First-principles data

According to TASK, an O vacancy with added H near the interface of orthorhombic Hf0.5Zr0.5O2(100) on amorphous SiO2 (0.7 Å into the orthorhombic Hf0.5Zr0.5O2 from interface 1) (remark: one site in one model; the same calculation in HSE06 missed its lab check) has a transition level above valence band of orthorhombic Hf0.5Zr0.5O2 (+1/0) of 4.96 eV. At the r2SCAN level, an O vacancy near the interface of orthorhombic Hf0.5Zr0.5O2(100) on amorphous Al2O3 (0.0 Å into the amorphous Al2O3 from interface 1, at a site bonded to 2 Al + 1 Hf + 1 Zr) (remark: one site in one model; a lower structure may be missing; the same calculation in HSE06 missed its lab check) shows a transition level above valence band of orthorhombic Hf0.5Zr0.5O2 (+2/+1) of 3.41 eV.